Computed values

At the r²SCAN+rVV10 level, tantalum(V) nitride (011) covered by chromium (110) shows a spacing of 0.95 Å.
At the r²SCAN+rVV10 level, lithium tantalate (11−20) covered by yttrium (0001) shows a spacing of 1.16 Å.
According to r²SCAN+rVV10, lanthanum oxychloride (001) covered by hafnium (0001) has a spacing of 1.86 Å.
At the r²SCAN+rVV10 level, dinickel silicide (100) covered by nickel (111) shows a spacing of 1.62 Å.
According to r²SCAN+rVV10, polar orthorhombic hafnia-structured zirconia (210) covered by platinum (001) has a spacing of 2.06 Å.
According to r²SCAN+rVV10, gallium nitride (10−10) covered by tungsten (110) has a spacing of 2.07 Å.
According to r²SCAN+rVV10, Ti-terminated calcium titanate (010) covered by nickel (001) has a spacing of 1.62 Å.
At the r²SCAN+rVV10 level, Ir(001) on Si3N4(10−10) (β-silicon nitride structure) shows a spacing of 1.95 Å.
According to r²SCAN+rVV10, gallium nitride (11−20) covered by silver (001) has a spacing of 2.13 Å.
According to r²SCAN+rVV10, tin dioxide (101) covered by lead (111) has a spacing of 2.00 Å.
According to r²SCAN+rVV10, Cr(110) on ScN(001) (rock salt structure) has a spacing of 1.60 Å.
According to r²SCAN+rVV10, Al(111) on V-ended V2AlC(0001) (211 MAX structure) has a spacing of 2.11 Å.
According to r²SCAN+rVV10, Al(111) on SrO(001) (rock salt structure) has a spacing of 2.60 Å.
According to r²SCAN+rVV10, yttrium oxyfluoride (0001) covered by titanium (0001) has a spacing of 1.23 Å.
At the r²SCAN+rVV10 level, niobium pentoxide (110) covered by osmium (0001) shows a spacing of 2.13 Å.
According to r²SCAN+rVV10, magnesium fluoride (110) covered by lead (111) has a spacing of 2.60 Å.
According to r²SCAN+rVV10, Hf(0001) on ThO2(111) (fluorite structure) has a spacing of 1.37 Å.
At the r²SCAN+rVV10 level, Au(111) on Mg-ended MgB2(0001) (aluminium diboride structure) shows a spacing of 2.16 Å.
According to r²SCAN+rVV10, tin dioxide (101) covered by tin (100) has a spacing of 2.09 Å.
At the r²SCAN+rVV10 level, corundum-structured alumina (11−20) covered by lead (001) shows a spacing of 2.50 Å.
At the r²SCAN+rVV10 level, α-silicon nitride-structured silicon nitride (10−10) covered by thallium (0001) shows a spacing of 2.14 Å.
At the r²SCAN+rVV10 level, sodium oxide (111) covered by CuZn (110) shows a spacing of 2.85 Å.
According to r²SCAN+rVV10, Ni(001) on CaF2(111) (fluorite structure) has a spacing of 2.15 Å.
At the r²SCAN+rVV10 level, potassium bromide (110) covered by lithium (110) shows a spacing of 2.62 Å.
At the r²SCAN+rVV10 level, baddeleyite-structured hafnium oxide (001) covered by iridium (001) shows a spacing of 1.49 Å.
At the r²SCAN+rVV10 level, yttrium fluoride (001) covered by cobalt aluminide (110) shows a spacing of 2.09 Å.
At the r²SCAN+rVV10 level, Al$_{2}$SiO$_{5}$ (101) covered by ruthenium (0001) shows a spacing of 1.81 Å.
According to r²SCAN+rVV10, Sr-terminated strontium hafnate (101) covered by hafnium (0001) has a spacing of 2.59 Å.
At the r²SCAN+rVV10 level, strontium oxide (001) covered by molybdenum (110) shows a spacing of 2.44 Å.
At the r²SCAN+rVV10 level, disilicon dinitride oxide (010) covered by gold (001) shows a spacing of 1.94 Å.
At the r²SCAN+rVV10 level, ZrO2-terminated barium zirconate (001) covered by lead (001) shows a spacing of 2.81 Å.
According to r²SCAN+rVV10, diamond-structured carbon (111) covered by titanium aluminide (101) has a spacing of 1.85 Å.